Simulation summary

Crystal  System  Functional  Remark  Kinetic energy of the reflected Ne [eV]  Share of its energy that the reflected Ne keeps [%]  Exit angle of the reflected Ne (from the normal) [degrees]  Scattering angle of the reflected Ne (from its incident direction) [degrees]
Si0.5Ge0.5(100)-(2×1), with one Cl on each dimer atom  one impact of a neutral 25 eV Ne atom, incident along the normal, aimed at a point 0.1 Å from the highest Si atom, on a line that passes 0.64 Å from Cl 1.9 Å above the top and 0.10 Å from Si at the top, slab at 0 K  r²SCAN molecular dynamics  not checked against measurements; one trajectory, not a mean  3.23  12.9  53  127